We ran r²SCAN+rVV10 on C<sub>2</sub>H<sub>6</sub> on amorphous SiO<sub>2</sub> with 4.1 Si-CH<sub>3</sub> groups/nm² (molecularly adsorbed at 0.69 per nm²) (remark: not checked against measurements; one small patch, and a learned potential made the glass) and found that its adsorption energy (negative if bound) is -0.31 eV.
We ran r2SCAN meta-GGA on O_i defect in amorphous In-Ga-Zn oxide, cation ratio In:Ga:Zn = 2:1:3 (remark: a learned potential made the glass; not checked against measurements, and a related check on crystals missed) and found that its spread (1σ) of the 0/-2 defect transition level over sites is 0.30 eV and its std. dev. among sites of the 0/-2 transition energy level w.r.t. the VBM is 0.27 eV.
When an O atom (bonded to 1 In and 2 Ga; 3.23 Å from the defect) at interstitial H (charge -1; as H on metal; nearest metals In at 1.9 Å, In at 2.1 Å, Ga at 3.1 Å, Zn at 3.3 Å and Zn at 3.5 Å) in amorphous InGaZnO4 of low density (5.24 g/cm³) is calculated with LAK on r²SCAN geometries (remark: such values missed their lab check; a learned potential made the glass; usually not the lowest form at this charge), the C_Q(¹⁷O) is 5.11 MHz.
We ran r²SCAN-D4//PBE0-D3(BJ) on the gas-phase reaction Hf(OMe)3(OiPr) → HfH(OMe)3 + Me2CO (remark: not checked against measurements; the saddle lies below the separated products) and found that its ΔH‡ (298 K), one step is 175.0 kJ/mol.
We ran LAK on r²SCAN geometries on an O atom (bonded to 2 In and 1 Ga at 1.85 to 2.17 Å) in In-Ga-Zn oxide (amorphous, 2:2:1 metal atomic ratio) (quenched structure 7, no defects) (remark: such values missed their lab check; a learned potential made the glass) and found that its C_Q(¹⁷O) is 4.02 MHz.
When Li<sub>13</sub>Sn<sub>5</sub> [P-3m1] (DFT-r2SCAN optimised crystal structure) is calculated with r²SCAN with spin–orbit coupling + Boltzmann transport with a constant mean free path (remark: the same calculation in r2SCAN missed its lab check; so anisotropic that a polycrystal's value can lie far from the mean), the low-field Hall coefficient R<sub>0</sub> for H ∥ a at T = 295 K is 4.80 ×10⁻¹⁰ m³/C, the low-field ordinary R<sub>H</sub> (295 K, H ∥ c) is 2.65 ×10⁻¹⁰ m³/C and the 295 K ordinary Hall coeff. (low field, avg. over directions, − for electrons, + for holes) is 4.09 ×10⁻¹⁰ m³/C.
When the reaction O-H* + SiMe(NMe2)3 → O-SiMe(NMe2)2* + HNMe2 (SiMe(NMe2)3 = tris(dimethylamino)(methyl)silane) on amorphous HfO2 with 6.7 OH per nm² (1.19 nm² cell) is calculated with ωB97M-V//r²SCAN+rVV10 (remark: r2SCAN+rVV10 missed its lab check on barriers; one patch of a glass that a learned potential made), the E<sub>TS</sub> − E<sub>IS</sub>, with the adsorbed state as initial state (IS) is 1.03 eV and the transition-state energy relative to the separated reactants is -0.21 eV.
When barium-doped HfO<sub>2</sub>, monoclinic P21/c polymorph, 9.38% cation-site substitution, 4.69% of O sites vacant as compensation (no applied stress, one SQS realization with cell contents Hf<sub>29</sub>Ba<sub>3</sub>O<sub>61</sub>) is calculated with HSE06 hybrid DFT (remark: not checked against measurements), the calculated band gap (counting any defect levels) is 4.97 eV.